Formula	Space group	Method	Remark	Result
CaS2O6	R3	rVV10	doubtful	hole eff. mass (directional harmonic avg.) 1.986 m₀
rhombohedral GaAl₆As₅Sb₂	R3m, No. 160	r²SCAN	-	hole eff. mass (directional harmonic avg.) 0.260 m₀
Ca2PtSe	P4/mmm	TASK	doubtful	hole eff. mass (directional harmonic avg.) 0.433 m₀
tetragonal Al₄PAs₂Sb	I4̄, No. 82	TM	-	hole eff. mass (directional harmonic avg.) 0.281 m₀
trigonal Ba₂CdO₃	P3̄m1, No. 164	EV93	-	hole eff. mass (directional harmonic avg.) 1.022 m₀
orthorhombic Sr₄OSe₃	Pmmm, No. 47	GGA-PBEsol	-	hole eff. mass (directional harmonic avg.) 0.530 m₀; shear modulus (VRH average) 28.48 GPa; VRH Young's modulus 71.97 GPa; νH 0.264; speed of sound (longitudinal, polycrystalline) 4.343 km/s
tetragonal Cs₃RbSe₂	P4̄m2, No. 115	r²SCAN	-	hole eff. mass (directional harmonic avg.) 2.145 m₀
trigonal Lu₂AlGaW₂O₁₂	P3̄, No. 147	r2SCAN+D3(BJ)-ATM	doubtful	hole eff. mass (directional harmonic avg.) 2.225 m₀
rhombohedral Na₂MgSnBr₆	R3, No. 146	vdW-DF	doubtful	hole eff. mass (directional harmonic avg.) 5.532 m₀
rhombohedral In₅Al₂As₅P₂	R3m, No. 160	DFT-LDA	doubtful: the gap is so narrow that the bands may be inverted	hole eff. mass (directional harmonic avg.) 0.063 m₀
rhombohedral Li₂AgBiI₆	R3, No. 146	r²SCAN	-	hole eff. mass (directional harmonic avg.) 1.835 m₀
orthorhombic In₃Al₂P₂As₃	Imm2, No. 44	optB88-vdW	-	hole eff. mass (directional harmonic avg.) 0.110 m₀
tetragonal HgZn₄Te₄S	I4̄, No. 82	r²SCAN	-	hole eff. mass (directional harmonic avg.) 0.242 m₀; shear modulus (VRH average) 24.02 GPa; VRH Young's modulus 62.42 GPa; C11 78.57 GPa; C12 35.15 GPa; C13 41.59 GPa
orthorhombic BeHgMgSe₃	Imm2, No. 44	GGA-PBEsol	-	hole eff. mass (directional harmonic avg.) 0.269 m₀
Cu2ZnI4	I-42m	GFN1-xTB (tight binding)	-	hole eff. mass (directional harmonic avg.) 1.030 m₀; shear modulus (VRH average) 11.78 GPa; VRH Young's modulus 29.49 GPa; C11 28.62 GPa; C12 14.84 GPa
rhombohedral Ti₂Si₅C₇	R3m, No. 160	GGA-PBEsol	doubtful	hole eff. mass (directional harmonic avg.) 0.945 m₀
monoclinic YScLu₄Ta₂O₁₄	C2/m, No. 12	GAM	-	hole eff. mass (directional harmonic avg.) 1.733 m₀
tetragonal SrCaHf₂N₄	P4mm, No. 99	GGA-PBEsol	-	hole eff. mass (directional harmonic avg.) 0.552 m₀
tetragonal CuGaCl₄	I4̄, No. 82	r²SCAN	doubtful: two programs disagree under PBEsol	hole eff. mass (directional harmonic avg.) 5.439 m₀
SrCaZnAs2	Cmc21	r²SCAN	-	hole eff. mass (directional harmonic avg.) 0.305 m₀
tetragonal Ba₄H₄At₃Cl	I4mm, No. 107	r²SCAN	-	hole eff. mass (directional harmonic avg.) 0.731 m₀; max. Γ phonon freq. (computed cell) 919.2 cm-1; mixing energy relative to BaHAt and BaHCl in the P4/nmm structure 24.14 meV atom⁻¹
rhombohedral Mg₃Zn₄S₅Se₂	R3m, No. 160	r²SCAN	-	hole eff. mass (directional harmonic avg.) 0.719 m₀
monoclinic Pb₂HgSn₃S₆	C2/m, No. 12	HSEsol	doubtful	hole eff. mass (directional harmonic avg.) 0.210 m₀
monoclinic PtBr₂ClI	C2/m, No. 12	rVV10	-	hole eff. mass (directional harmonic avg.) 1.291 m₀; shear modulus (VRH average) 12.85 GPa; VRH Young's modulus 33.52 GPa; max. Γ phonon freq. (computed cell) 259.9 cm-1; mixing energy relative to PtCl₃I and PtBr₃I in the C2/m structure 8.564 meV atom⁻¹; νH 0.304
HfThBr8	I-4m2	EV93	-	hole eff. mass (directional harmonic avg.) 0.933 m₀
Bi4P2Se3	P-3m1	r2SCAN+D3(BJ)	-	hole eff. mass (directional harmonic avg.) 0.237 m₀
NaLi5Cl3Br3	P1	WC	doubtful	hole eff. mass (directional harmonic avg.) 1.786 m₀
cubic LiHfPtGa	F4̄3m, No. 216	GGA-PBEsol	-	hole eff. mass (directional harmonic avg.) 0.630 m₀; shear modulus (VRH average) 73.73 GPa; VRH Young's modulus 190.1 GPa; C11 202.7 GPa; C12 124.0 GPa
monoclinic In₅Al₃Sb₈	Cm, No. 8	r²SCAN	-	hole eff. mass (directional harmonic avg.) 0.108 m₀
monoclinic K₂Y₂Se₃S	Cm, No. 8	r²SCAN	-	hole eff. mass (directional harmonic avg.) 0.511 m₀; max. Γ phonon freq. (computed cell) 247.8 cm-1; mixing energy relative to KYS₂ and KYSe₂ in the P3̄m1 structure 4.323 meV atom⁻¹
monoclinic Cs₂Al₂P₂S	C2/m, No. 12	GGA-PBEsol	-	hole eff. mass (directional harmonic avg.) 0.612 m₀; shear modulus (VRH average) 20.29 GPa; VRH Young's modulus 49.91 GPa; νH 0.230; speed of sound (longitudinal, polycrystalline) 3.999 km/s
rhombohedral ZnAlPS	R3m, No. 160	LAK	-	hole eff. mass (directional harmonic avg.) 0.415 m₀